Computed values

[BEEF-vdW] EuIrGe3 in I4mm, no. 107: isotropic modulus of rigidity = 39.7 GPa, polycrystalline Young's modulus E = 103 GPa, effective isotropic Poisson ratio = 0.296, c11 = 146 GPa, c12 = 41.2 GPa, c13 = 60.2 GPa
[r²SCAN+D3] CuH in P6_3mc, no. 186: ΔH_f = 0.1 eV/atom [expt.: formation enthalpy 21 kJ/mol, or 0.109 eV/atom (298 K, polymeric solid)]
[B3LYP] NaCl: computed electronic band gap = 6.7 eV [expt.: band gap 8.9 eV]
[PBEsol] EuMnO3 in Pnma: magnetization M = 0.6 Bohr magnetons per atom